With DFT (PBEsol), we obtain for the band of the Ru-C stretch of C bonded to O and Ru (one mode per cell) at the reacting site after the step O-Ru(C5H5)(CO)2* + H2O → O-Ru(OH)(CO)2* + CpH (earlier: RuCpEt(CO)2 binds at O-H and loses Et as C2H6) on α-cristobalite SiO$_2$(101) with a single-silanol density of 4.9 nm⁻² (1.6 nm² supercell) (remark: the product may have lower forms) a mean bond distance of the stretching bonds of 1.785 Å.